PBE0@PBE predicts that Ga5 In1 N6 (Cm) has a calculated energy band gap of 3.1 eV.
PBE+rVV10L gives Pt1 S4 Ti1 (P2/m) a ΔHf of -0.8 eV atom⁻¹.